Simulation summary

AsGe2Mg2P3 (C2, no. 5) by DFT-r2SCAN => static dielectric constant ε0 11.0